Simulation summary

- Rb$_{2}$YScTe$_{4}$ (space group P2/m): r²SCAN+SOC r2SCAN+SOC band gap 1.05 eV
- Ni$_{7}$AlSb$_{2}$P$_{2}$ (space group I4/mmm): r2SCAN calculated band gap with SOC 0.00 eV
- CeHfGe$_{2}$O$_{8}$ (space group I$\bar{4}$m2): r2SCAN number of electrons in occupied 5d states per Ce atom 1.4, occupied Ce 5d band center relative to the valence band maximum -2.86 eV, number of electrons in occupied 4f states per Ce atom 0.8, occupied Ce 4f band center relative to the valence band maximum -1.36 eV, number of electrons in occupied 5d states per Hf atom 1.6, occupied Hf 5d band center relative to the valence band maximum -3.03 eV
- BiSeBr (space group Pnma): r²SCAN shifted to the HSE06 gap+SOC static index of refraction (electronic only) 3.05, electronic contribution to the dielectric constant 9.27, real part of the complex refractive index at 589 nm 3.73, zero-frequency electronic birefringence Δn(0) 0.319, Δn at 589 nm 0.645, energy at which direct absorption first reaches 1 per micrometre 1.76 eV
- ZnAu2GeTe4 (space group I-42m): r²SCAN+rVV10 imaginary part of the dielectric constant due to interband transitions at 3 eV 11, imaginary part of the dielectric constant due to interband transitions at 5 eV 9.3
- Y$_{3}$RuIn$_{3}$Si$_{2}$ (space group P$\bar{6}$2m), 99Ru Mössbauer spectrum: r2SCAN Ru Mössbauer shift δ (w.r.t. Ru metal) -0.47 mm/s, signed quadrupole coupling constant (QCC) of Ru 0.42 mm/s, V$_{zz}$ at the Ru nucleus 5.45 ×10²¹ V/m², η of the EFG at Ru 0.00
- Sr3CaZn2 (space group P4/mmm): r2SCAN formation energy -0.11 eV/atom
- YAgZn$_{2}$ (space group Fm$\bar{3}$m): r2SCAN rigidity modulus 30.2 GPa, E-modulus 80.9 GPa, Poisson ratio (ν) 0.34, mass per unit volume 7.43 g/cc, bulk modulus B 82.9 GPa, A^U 0.41